Simulation summary

formula, symmetry, theory, rigidity modulus [GPa], E-modulus [GPa]
ordered Mg0.2Hg0.8Te, "Cmc2_1, orthorhombic", r2SCAN+rVV10, 13, 34
CuRhTe4, "P2/m, monoclinic", r2SCAN, 26, 63
Sc3Rh5B2, "P4/mbm, tetragonal", r2SCAN, 93, 239
WC-type zirconium monosulfide, -, r2SCAN+rVV10, 95, 235
antiperovskite manganese copper nitride, -, r2SCAN, 99, 237
chalcopyrite copper indium sulfide, -, r2SCAN, 27, 73
Bi2Sn2Te5, "P-3m1, trigonal", r2SCAN+rVV10, 18, 45
La2Ni7Al3, "P2/m, monoclinic", r2SCAN+rVV10, 54, 142
KZr2Te4, R-3m, r2SCAN+rVV10, 22, 55
Ho2NiSb4, "P-4m2, tetragonal", r2SCAN+rVV10, 40, 103
Y3InO, Pm-3m, r2SCAN, 51, 127
cadmium thiogermanate, "Cc, monoclinic", r2SCAN+rVV10, 19, 51
VCr, "Pm-3m, cubic", PBEsol, 65, 178
Pd8ReSe15, "P1, triclinic", r2SCAN+rVV10, 20, 55
Au12ZnIn3, Pmm2, r2SCAN, 15, 43
Mg4Ag2Ga5, "P2/m, monoclinic", r2SCAN, 24, 63
Li2NiOF2, "I4/mmm, tetragonal", r2SCAN+rVV10, 74, 185
CsSbSe2, "P-1, triclinic", r2SCAN+rVV10, 9, 24
ReBe4Cd3Sn8P16, I-4, r2SCAN, 38, 96
ZrCuSn2, "P4/nmm, tetragonal", r2SCAN, 48, 123
ZrTiAs, I4/mmm, r2SCAN, 77, 197
HfZr2O, "Pnna, orthorhombic", r2SCAN, 78, 198
Hf2TaRu5B2, P4/mbm, r2SCAN, 147, 374
Na4Ba3As4, "Immm, orthorhombic", r2SCAN+rVV10, 25, 60
TaFePt2, "I4/mmm, tetragonal", r2SCAN, 118, 306
Ti4NbC3N2, "R-3m, rhombohedral", r2SCAN, 207, 500
Mg5Ag3, "I4/mcm, tetragonal", PBEsol, 32, 81
CeNiTeO6, "P4_2nm, tetragonal", r2SCAN+U, 57, 153
Cd16MnSi15N32, "P1, triclinic", r2SCAN, 84, 219
NaHgGe, "P2_1/c, monoclinic", LDA, 17, 43
Ta3GaSi, Cmmm, r2SCAN, 127, 319
Ti3TaAl2C2, "P3m1, trigonal", r2SCAN, 130, 307